DFT results

Calculations on an Al–H defect pair (Al_Zn–H_i) in cubic ZnSe (charge 0, atom: Se with 1 Al at 2.44 Å and 3 Zn at 2.46 to 2.48 Å, 2.4 Å from the defect) with r²SCAN ΔSCF (remark: such values missed their lab check, which had only other elements) yield a change in selenium 3d binding energy from its perfect-crystal value of 0.08 eV, a Se 3d initial-state CLS vs. defect-free bulk of 0.05 eV and a final-state contribution to the Se 3d core-level shift relative to the perfect crystal of 0.03 eV.